Within Boltzmann equation in PET-OMAD, on a structure that the potential relaxed and DFT didn't, Sr2SnSe4 (Ama2) (temperature: 300) is found to have an average phonon thermal conductivity at 300 K from Boltzmann transport with an ML potential of 0.40 W/mK, a largest eigenvalue of the κl tensor at 300 K (MLIP + BTE) of 0.41 W/mK, a lattice thermal conductivity along the least conductive direction at 300 K (BTE, machine-learned potential) of 0.39 W/mK, a ratio of maximum to minimum directional lattice thermal conductivity at 300 K from the Boltzmann transport equation with a machine learning interatomic potential of 1.06, a direction-averaged LTC in the isotopically pure limit at 300 K (MLP-based phonon BTE) of 0.40 W/mK and an average phonon broadening relative to mode frequency at 300 K from the BTE with a machine-learning force field of 5.6 %.

Within Boltzmann equation in PET-MAD, on a structure that the potential relaxed and DFT didn't, NaTaS2 (P63/mmc) (temperature: 300) is found to have an average phonon thermal conductivity at 300 K from Boltzmann transport with an ML potential of 14.40 W/mK, a largest eigenvalue of the κl tensor at 300 K (MLIP + BTE) of 18.61 W/mK, a lattice thermal conductivity along the least conductive direction at 300 K (BTE, machine-learned potential) of 5.96 W/mK, a ratio of maximum to minimum directional lattice thermal conductivity at 300 K from the Boltzmann transport equation with a machine learning interatomic potential of 3.12, a direction-averaged LTC in the isotopically pure limit at 300 K (MLP-based phonon BTE) of 14.45 W/mK and an average phonon broadening relative to mode frequency at 300 K from the BTE with a machine-learning force field of 1.0 %.

Au2CdO4 (I4_1/a, tetragonal) (temperature: 300) was studied in Boltzmann equation in PET-MAD, on a structure that the potential relaxed and DFT didn't, where its average phonon thermal conductivity at 300 K from Boltzmann transport with an ML potential equals 6.41 W/mK, its largest eigenvalue of the κl tensor at 300 K (MLIP + BTE) equals 6.76 W/mK, its lattice thermal conductivity along the least conductive direction at 300 K (BTE, machine-learned potential) equals 5.72 W/mK, its ratio of maximum to minimum directional lattice thermal conductivity at 300 K from the Boltzmann transport equation with a machine learning interatomic potential equals 1.18, its direction-averaged LTC in the isotopically pure limit at 300 K (MLP-based phonon BTE) equals 6.46 W/mK and its average phonon broadening relative to mode frequency at 300 K from the BTE with a machine-learning force field equals 1.4 %.

Within Boltzmann equation in PET-MAD, on a structure that the potential relaxed and DFT didn't, RbZn2ScS4 (P-3m1) (temperature: 300) is found to have an average phonon thermal conductivity at 300 K from Boltzmann transport with an ML potential of 5.99 W/mK, a largest eigenvalue of the κl tensor at 300 K (MLIP + BTE) of 7.26 W/mK, a lattice thermal conductivity along the least conductive direction at 300 K (BTE, machine-learned potential) of 3.43 W/mK, a ratio of maximum to minimum directional lattice thermal conductivity at 300 K from the Boltzmann transport equation with a machine learning interatomic potential of 2.12, a direction-averaged LTC in the isotopically pure limit at 300 K (MLP-based phonon BTE) of 6.11 W/mK and an average phonon broadening relative to mode frequency at 300 K from the BTE with a machine-learning force field of 1.8 %.